orthorhombic Pt₂YSi (Cmcm) by r2SCAN meta-GGA => nearest-neighbour Pt–Si distance 2.47 Å, nearest-neighbour Y–Si distance 2.87 Å
monoclinic SrN₂H₆Cl₂ (C2/m) by r2SCAN+rVV10 => 2p orbital population per N atom (occupied states) 4.4, DOS-weighted average of E − E_VBM over occupied N 2p states -3.50 eV, 1s orbital population per H atom (occupied states) 0.5, DOS-weighted average of E − E_VBM over occupied H 1s states -5.20 eV, 3p orbital population per Cl atom (occupied states) 5.8, DOS-weighted average of E − E_VBM over occupied Cl 3p states -0.78 eV
tetragonal Ag₅OF₄ (I4/m) by r2SCAN meta-GGA => Ag 4d PDOS at E_F (states/eV/Ag atom) 0.49, O 2p PDOS at E_F (states/eV/O atom) 1.19, F 2p PDOS at E_F (states/eV/F atom) 0.14
monoclinic PaRb₅O₅ (C2/c) by r2SCAN meta-GGA => mean net atomic charge of Rb from Bader analysis 0.81 e, mean net atomic charge of Pa from Bader analysis 2.77 e, mean net atomic charge of O from Bader analysis -1.37 e
monoclinic SnY₄PS₂ (P2/m) by r2SCAN meta-GGA => DOS at E_F 0.29 per eV per atom
tetragonal CuPd₂Ni (P4/mmm) by r2SCAN meta-GGA => magnitude of the Pd quadrupole coupling constant 31.6 MHz, highest Pd NQR frequency 9.47 MHz, main component V_zz of the EFG tensor at Cu -0.58 ×10²¹ V/m², (V_xx − V_yy)/V_zz at the Cu site 0.00, magnitude of the Cu quadrupole coupling constant 3.09 MHz, highest Cu NQR frequency 1.54 MHz
rhombohedral Al₇Ag₂La₃ (R3̄m) by r2SCAN meta-GGA => unscreened Drude plasma frequency ħω_p 3.38 eV, lowest principal unscreened plasma frequency 2.88 eV, lowest volume plasmon energy E_p 12.80 eV, −Re(ε)/Im(ε) at a wavelength of 633 nm 0.09, opaque-surface solar absorptance α_sol 39 %, luminous transmittance T_lum for a 10 nm thin film 15 %
tetragonal SnAg₄Sb (P4mm) by r2SCAN meta-GGA => wavelength of the dip in reflectivity 610 nm, reflectivity at the dip wavelength 55 %
Ag2WSe4 (I-42m) by r2SCAN+rVV10 => m*_DOS (electrons) 1.9 mₑ, effective density of states for electrons at T = 300 K 6.5e+19 cm⁻³, energy difference between the first and second conduction bands 0.02 eV, valence-band hole effective mass 1.1 mₑ, density-of-states mass m_d* for holes 3.2 mₑ, N_v at 300 K 1.4e+20 cm⁻³
monoclinic In₆La₅Ba (P2/m) by r2SCAN meta-GGA => mean atoms-in-molecules (AIM) basin volume for Ba 28.4 Å³, mean atoms-in-molecules (AIM) basin volume for La 26.9 Å³, mean atoms-in-molecules (AIM) basin volume for In 36.4 Å³
orthorhombic Co₄YGe (Cmmm) by r2SCAN meta-GGA => 4d orbital population per Y atom (occupied states) 2.3, band center ε_4d − E_F of occupied Y states -2.79 eV, 3d orbital population per Co atom (occupied states) 7.7, band center ε_3d − E_F of occupied Co states -2.92 eV, 4s orbital population per Ge atom (occupied states) 1.4, band center ε_4s − E_F of occupied Ge states -9.65 eV
rhombohedral Y(HCO₂)₃ (R3m) by r2SCAN meta-GGA => mean net atomic charge of Y from Bader analysis 2.37 e, mean net atomic charge of H from Bader analysis 0.14 e, mean net atomic charge of C from Bader analysis 1.67 e, mean net atomic charge of O from Bader analysis -1.30 e
tetragonal ZnAu₃Mg₂ (P4/mmm) by r2SCAN meta-GGA => magnitude of the Zn quadrupole coupling constant 0.794 MHz, highest Zn NQR frequency 0.238 MHz
monoclinic Rh₂La₅Ge₅ (C2/m) by r2SCAN meta-GGA => La 5d PDOS at E_F (states/eV/La atom) 0.47, La 4f PDOS at E_F (states/eV/La atom) 0.067, Rh 4d PDOS at E_F (states/eV/Rh atom) 0.42, Ge 4s PDOS at E_F (states/eV/Ge atom) 0.017, Ge 4p PDOS at E_F (states/eV/Ge atom) 0.37
monoclinic LaK₃Cl₆ (P2₁/c) by r2SCAN with spin–orbit coupling => valence-band spin splitting Δ_v 0.00 meV, spin-splitting coefficient α_VB 0.00 eV Å, SOC-induced conduction-band spin splitting 0.00 meV, conduction band spin splitting parameter α_c 0.00 eV Å
AuGaTe (P21/c) by r2SCAN+rVV10 shifted to the HSE06 gap => calculated offset of the absorption onset above the band gap 0.33 eV, energy at which direct absorption first reaches 10 per micrometre 1.35 eV, 589 nm absorption coefficient due to k-conserving transitions 40 per μm, ideal solar cell efficiency for a 0.5 μm thick absorber with direct absorption only 13.2 %
monoclinic Ca₂TlNaCl₈ (P2/m) by r2SCAN+rVV10 => hole effective mass at 22° from [101] 2.6 mₑ, m_h* (∥ b) 10 mₑ, hole effective mass at 19° from [101̄] 11 mₑ
monoclinic VGaCa₂O₆ (P2₁/c) by HSE06 hybrid DFT => calculated minimum direct energy gap 3.38 eV, calculated E_g^SOC 3.30 eV
orthorhombic In₂AgSr₂ (Amm2) by r2SCAN meta-GGA => unscreened Drude plasma frequency ħω_p 4.39 eV, lowest principal unscreened plasma frequency 2.75 eV, lowest volume plasmon energy E_p 10.07 eV, −Re(ε)/Im(ε) at a wavelength of 633 nm 0.53, opaque-surface solar absorptance α_sol 37 %, luminous transmittance T_lum for a 10 nm thin film 44 %
triclinic Cu₄PtPd₇ (P1̄) by r2SCAN meta-GGA => ΔE_f -0.1 eV/atom
La8AuAl2 (C2/m) by r2SCAN meta-GGA => reflectivity for light of wavelength 450 nm 66 %, reflectivity for light of wavelength 550 nm 65 %, reflectivity for light of wavelength 633 nm 65 %, reflectivity for light of wavelength 650 nm 65 %
Sr4PdIr2O9 (P1) by r2SCAN shifted to the HSE06 gap => refractive index at 589 nm nearly normal to the ab plane 2.17, principal refractive index at 589 nm (7° from b) 2.19, index of refraction at 589 nm approximately perpendicular to the bc-plane 3.15
RbKMnSe2S (C2/m) by r2SCAN+rVV10 => nearest-neighbour Mn–S distance 2.21 Å, nearest-neighbour Mn–Se distance 2.26 Å, nearest-neighbour K–Se distance 3.22 Å, nearest-neighbour Rb–Se distance 3.46 Å
tetragonal SnAl₄Ga₃Sr₂ (P4̄m2) by r2SCAN meta-GGA => 4s orbital population per Ga atom (occupied states) 1.1, band center ε_4s − E_F of occupied Ga states -6.78 eV, 4p orbital population per Ga atom (occupied states) 2.6, band center ε_4p − E_F of occupied Ga states -3.14 eV, 3p orbital population per Al atom (occupied states) 2.2, band center ε_3p − E_F of occupied Al states -3.73 eV